When diffusion of interstitial Mn in 3C-SiC (singly positive) is calculated with RPA+ on r2SCAN's orbitals (remark: At the highest saddle the closed shell isn't the lowest electronic state; If the spin changes on the way, to 4 unpaired electrons, the barrier in r2SCAN could be as low as 2.45 eV; If the spin changes on the way, to 4 unpaired electrons, the barrier in HSE06 could be as low as 2.24 eV; If the spin changes on the way, to 2 unpaired electrons, the barrier in r2SCAN in the smaller cell could be as low as 3.25 eV; this method missed its lab check), the activation energy for 3D migration is 3.78 eV.
We ran r2SCAN with HSE06 band edges on Bᵢ in PrBO₃ (Pnma) (remark: further charges may be stable) and found that its PL FWHM (300 K, hole capture, initial charge +1) is 0.89 eV.
When SrYAuSe3 (Pnma) is calculated with r2SCAN+rVV10, the energy above hull (E_hull) is 50 meV per atom, the cohesive energy is 4.73 eV/atom, the mass density is 6.75 g/cm3 and the formation energy E_f calculated with spin–orbit coupling (SOC) is -1.691 eV/atom.
We ran DFT (r2SCAN) on Ge(Y) in cubic Y₂O₃ (remark: some electrons of Ge_Y(-2) may be the host's own) and found that its (1-/2-) thermodynamic transition level above the valence band edge is 4.32 eV.
We ran r2SCAN with HSE06 band edges on Va(Cd) in ordered Cd₀.₇₅Zn₀.₂₅O (Pmn2₁) (under growth conditions most conducive to the defect, on the 2a site at (0, 0.16, 0)) (remark: further charges may be stable) and found that its formation energy with the Fermi level at midgap is 4.31 eV.
We ran r2SCAN+rVV10 with HSE06 band edges on Li(Mg) in BaCaMgSbP (Cmc2₁) (growth conditions most conducive to defect formation) and found that its formation energy (charge 0, Fermi level at VBM) is 1.05 eV and its formation energy (charge -1, Fermi level at VBM) is 1.09 eV.
We ran r2SCAN with HSE06 band edges on N on O's site in SiO2 (Cc) (site 4a at 0.44 0.44 0.02, in the growth that favours it most) and found that its formation energy with the Fermi level at midgap is 2.57 eV.
We ran r2SCAN with HSE06 band edges on Va(Sr) in Sr₅Ge₂N₆ (C2/c) (8f site, fractional coordinates 0.16, 0.41, 0.72) (remark: further charges may be stable) and found that its ZPL position for electron capture by a center of charge -1 is 1.71 eV, its dFC (electron capture, initial charge state -1) is 0.59 eV, its ⟨ħω⟩ (e⁻ capture, initial q = -1) is 49 meV, its lower bound on the electron–phonon coupling strength (Huang–Rhys S) for electron capture at defect charge -1 is 12.1, its classical energy barrier to non-radiative electron capture by the defect in charge state -1 is 0.54 eV and its emission maximum assuming radiative electron capture by a center of charge -1 is 1.12 eV.
When the Oᵢ–Oᵢ center in zinc-blende Si₀.₅Ge₀.₅ (F4̄3m) (atomically ordered alloy) is calculated with DFT (r2SCAN), the binding energy of the complex for (Oᵢ–Oᵢ)⁰ formed from Oᵢ⁰ + Oᵢ⁰ (isolated defects minus complex) is 0.58 eV.
We ran DFT (r2SCAN) on a (101)-oriented Ce₂O₂Te surface (I4/mmm) (terminated by a half layer of Te over O, from the bulk band edges) and found that its ionization potential (IP) is 3.72 eV.
We ran DFT (r2SCAN) on a (011̄2)-oriented Hf₂RhAl₃ surface (R3̄m) (terminated by a half layer of Hf over 2 Al and, on the other side, terminated by a half layer of Hf over RhAl) and found that its mean specific surface energy is 2.10 J/m2 and its isotropic part of the mean tensile surface stress is 1.4 N/m.
When P(S) in Cs₂Ni₃S₄ (P6₃/mmc) (Wyckoff position 4e at (0, 0, 0.15)) is calculated with r2SCAN+rVV10 with HSE06 band edges, the zero-phonon transition energy for hole capture by the q = -1 defect is 1.38 eV, the relaxation energy for hole capture in charge state -1 is 0.25 eV, the average vibrational quantum for hole capture by a center of charge -1 is 15 meV, the S (Huang–Rhys, lower bound) for h⁺ capture at q = -1 is 16.6, the crossing-point barrier for nonradiative multiphonon hole capture by the center in charge state -1 is 1.31 eV and the emission peak energy for radiative hole capture in charge state -1 is 1.13 eV.
When Al on Ga's site next to interstitial Ga in β-Ga2O3 (C2/m) is calculated with hybrid DFT (HSE06), the binding energy of the complex for (Al(Ga)–Gaᵢ)³⁺ formed from Al(Ga)⁰ + Gaᵢ³⁺ (isolated defects minus complex) is 0.11 eV and the binding energy of the complex for (Al(Ga)–Gaᵢ)¹⁺ formed from Al(Ga)⁰ + Gaᵢ¹⁺ (isolated defects minus complex) is -0.02 eV.
We ran hybrid DFT (HSE06) on a (010)-oriented MgAlON surface (Pca2₁) (terminated by MgO over AlN, from the bulk band edges) and found that its conduction band minimum below the vacuum level is 0.49 eV.
We ran r2SCAN+rVV10 on the (11-1) surface of Ba3Al2S6 (C2/c) (ending in BaS over S) and found that its calculated band gap energy at the crystal face is 3.38 eV.
When Sr(K) in K₈At₅Br₃ (R3̄m) (6c site (0, 0, 0.26), most favorable growth conditions for this defect) is calculated with r2SCAN+rVV10 with HSE06 band edges, the formation energy (charge +1, Fermi level at VBM) is -3.37 eV and the formation energy (charge 0, Fermi level at VBM) is 0.49 eV.
When a (110)-oriented NdMgSn surface (I4/mmm) (terminated by NdSn over Mg and, on the other side, terminated by Mg over NdSn) is calculated with DFT (r2SCAN), the mean specific surface energy is 0.96 J/m2 and the isotropic part of the mean tensile surface stress is 0.6 N/m.
When a (100)-oriented Ni₃Al₇ surface (Im3̄m) (terminated by a half layer of Al over NiAl₄) is calculated with DFT (r2SCAN), the scalar surface stress ½ Tr f (positive if tensile) is 1.4 N/m.
We ran DFT (r2SCAN) on a (131)-oriented Sc₅S₆ surface (C2/m) (terminated by Sc₅S₆ over Sc₅S₆) and found that its E_vac − EF is 3.14 eV.
We ran DFT (r2SCAN) on a (110)-oriented Mg₂Au₃Zn surface (P4/mmm) (terminated by Mg₂Au₃Zn over Mg₂Au₃Zn) and found that its surface energy per unit area is 0.88 J/m2.
We ran r2SCAN+rVV10 with HSE06 band edges on Se vacancy in CuP2Se (Pbca) (in the growth that favours it most) and found that its formation energy (charge 0, Fermi level at VBM) is 1.47 eV.
When a (010)-oriented WO₃ surface (P2₁2₁2₁) (terminated by a half layer of WO over O) is calculated with DFT (r2SCAN), the surface energy per unit area is 0.64 J/m2.
We ran DFT (r2SCAN) on a (101)-oriented Hf₂Hg surface (I4/mmm) (terminated by a half layer of Hg over Hf) and found that its perpendicular relaxation of the outermost mercury atoms away from the slab's central plane is -0.10 Å.
We ran r2SCAN with HSE06 band edges on Li(Mg) in MgZrN₂ (I4₁/amd) (growth conditions most conducive to defect formation) and found that its formation energy (charge 0, Fermi level at VBM) is 1.98 eV and its formation energy (charge -1, Fermi level at VBM) is 1.98 eV.